First-principles data

compound & symmetry & system & theory & remark & result \\
\hline
monoclinic Ag₂Nb₇O₁₉ & C2, No. 5 & - & r2SCAN & - & calculated smallest valence-to-conduction band separation at the same k-point 0.48 eV \\
hexagonal Sr₄CuSbTe₃ & P6₃/mmc, No. 194 & - & r²SCAN+rVV10 & - & volume 33.0 Å³ per atom \\
hexagonal Nb₅GaGe₃(101̄1) surface & P6₃/mcm, No. 193 & - & r2SCAN & - & work function Φ 4.07 eV \\
orthorhombic Ba₃GeTe & Pnma, No. 62 & - & r²SCAN+rVV10 & - & formation energy -1.09 eV/atom \\
orthorhombic BaGdB₃C₃F & Cmce, No. 64 & - & r2SCAN & - & volumetric mass density 5.73 g/cm^3; formation energy ΔEcp relative to the most competing phases 4 meV per atom; cohesive energy Ec 6.46 eV/atom; density of states at the Fermi level 0.11 per eV per atom \\
cubic HgGa₂O₄ & Fd3̄m, No. 227 & - & r2SCAN & - & net spin moment 0.00 Bohr magnetons per atom \\
Mo2SeS3 & P3m1 & (0001) surface & r²SCAN+rVV10 & from the mean of two unlike faces; about 0.4 eV less on a face of like energy & depth of the conduction band minimum below the vacuum level in semilocal DFT 4.65 eV; semi-local DFT ionization potential (IP) 5.52 eV \\
rhombohedral TiTa₂B₆ & R3̄m, No. 166 & - & r2SCAN & - & volumetric mass density 9.39 g/cm^3; cohesive energy Ec 7.26 eV/atom; density of states at the Fermi level 0.119 per eV per atom \\